Computed values

crystal & case & theory & remark & result \\
\hline
polar orthorhombic Hf0.5Zr0.5O2 (space group 29) with a cation-site Ti fraction of 12.5% & stress-free, one quasi-random Hf14Zr14Ti4O64 cell & LDA & not checked against measurements & unit-cell dimension a 5.171 Å; cell length b 4.953 Å; c-axis lattice parameter 4.983 Å \\
amorphous InGaZnO4 quenched at 3 K/ps & Zn atom (bonded to 5 O; 3.17 Å from the defect) at an O vacancy (charge +2; the missing O was bonded to 2 In, 1 Ga and 1 Zn; nearest metals Zn at 2.0 Å, In at 2.4 Å, Ga at 2.6 Å, In at 2.8 Å and Zn at 3.2 Å) & HSE06 on r2SCAN geometries & such values missed their lab check; a learned potential made the glass & ⁶⁷Zn NQCC (C_Q) -19.8 MHz \\
the gas-phase dissociative ionization e⁻ + ZnMe(OSiMe3) → Zn(OSiMe3)⁺ (rearranged) + CH3 + 2 e⁻ & - & ωB97M-V//ωB97X-D3(BJ) & not checked against measurements & thermochemical reaction threshold ΔE(0 K) 9.31 eV \\
adsorbate-free W(110) against non-crystalline Si3N4 with 4.3 NH2 and 4.3 NH per square nanometre & initial uptake of bis(cyclopentadienyl)dimethylhafnium after the inhibitor trimethoxy(propyl)silane (100 Pa; a full layer wherever it stays), precursor at 10 Pa & transition-state theory on optB88-vdW//r2SCAN+rVV10 (no better than guessing on published processes) & r2SCAN+rVV10 missed its lab check on sticking probabilities; first steps on ideal surfaces, not a film's selectivity; one patch of a glass that a learned potential made; the limits are for a further step that takes 1 s or no time; the slab has a lower form; this approach missed its lab check on selectivity & log10 uptake-rate ratio, W(110) over Si3N4, at 150 °C (lower bound) -10.2; upper limit of log10(R_W(110)/R_Si3N4) for uptake at 150 °C -7.6 \\
α-cristobalite SiO2(101) surface with 4.9 Si-H groups per nm² & reaction MoOCl4 → MoOCl4* (with its Mo=O added across a bond of the surface's Si, which opens), 1.63 nm² cell, gas at 10 Pa & transition-state theory on optB88-vdW//r2SCAN+rVV10 & r2SCAN+rVV10 missed its lab check on sticking probabilities; the product can fall back, so it assumes a further step that takes 1 s; with estimated vibrations & log10 of the net turnover frequency in s⁻¹ at 150 °C, neglecting competing reactions -18.9; log10 of the net turnover frequency in s⁻¹ at 250 °C, neglecting competing reactions -17.9; log10 of the net turnover frequency in s⁻¹ at 350 °C, neglecting competing reactions -17.2; log10 of the net turnover frequency in s⁻¹ at 450 °C, neglecting competing reactions -16.7 \\
ZnCl2(s) → ZnCl2(g) & framework structure, space group P21/c, 12 formula units per primitive cell & rev-vdW-DF2 & this method missed its lab check on differences between like compounds & ZPE correction to the sublimation energy -2.4 kJ mol⁻¹ \\
gas-phase dissociative electron attachment e⁻ + c-C4F7 → c-C4F6⁻ + F & parent molecule: heptafluorocyclobutyl radical & PBE0-D3(BJ)//ωB97X-D3(BJ) & not checked against measurements & thermochemical reaction threshold ΔE(0 K) 1.70 eV \\
Mg at the Σ5 (310)[001] symmetric tilt grain boundary in bcc Mo & one solute atom per 0.78 nm² & PBEsol & the same calculation in r2SCAN missed its lab check & E_seg at the most favorable segregation site, relative to a substitutional site in bulk Mo (negative if bound) -0.19 eV \\
(2×1) Si(001) with H termination everywhere else & band of the symmetric C-H stretch of CH3 bonded to Ge (one mode per cell) at the reacting site after the step SiH3CH3(g) → SiH3* + CH3* (at the two atoms of one dimer (bare Ge and bare Ge)), 2.4 nm² cell & PBEsol & the product may have lower forms & ω_harm 2961 1/cm \\
amorphous In-Ga-Zn oxide (In:Ga:Zn = 3:1:1) & In atom (bonded to 6 O; 3.84 Å from the defect) at an O vacancy (charge 0; the missing O was bonded to 3 In and 1 Ga; nearest metals In at 1.7 Å, Ga at 1.7 Å, In at 2.6 Å, In at 2.8 Å and In at 3.5 Å) & HSE06 on r2SCAN geometries & such values missed their lab check, which had only other elements; a learned potential made the glass & C_Q (e²qQ/h) of ¹¹⁵In -190 MHz \\
CHCHCH* → C2H2* + CH* on Al-terminated θ-CuAl2(001) & - & optB88-vdW//rev-vdW-DF2 & not checked against measurements & ΔE_r (each adsorbed species calculated separately) 0.07 eV \\
amorphous In-Ga-Zn-O (In:Ga:Zn = 1:1:4) & Zn atom (bonded to 5 O; 3.31 Å from the defect) at an O vacancy holding one H (charge +1; as H on metal; the missing O was bonded to 1 In, 1 Ga and 2 Zn; nearest metals Ga at 1.9 Å, Zn at 2.0 Å, In at 2.5 Å, Zn at 2.6 Å and Zn at 3.3 Å) & HSE06 on r2SCAN geometries & such values missed their lab check; a learned potential made the glass & ⁶⁷Zn NQCC (C_Q) 26.6 MHz \\